First-principles data

MgGa2Al2 [I4/mmm], (100) surface, 6.2 Å film by PET-OMat-S (machine-learned potential) -> surface energy 0.76 J/m2
monoclinic Ag1 O2 Pd1 [C2/m], neutral V_Pd center (4-fold site), calculated in a cell of 24 atoms by optB88-vdW (remark: doubtful: the moment doesn't fit the electron count, so bands are partly filled on this k-mesh) -> net spin moment of the cell 0.773 μB, largest spin moment on one atom 0.112 μB